DFT results

Ba3CdO4 (Cmmm) by TPSS => m$_{e}$* 0.34 mₑ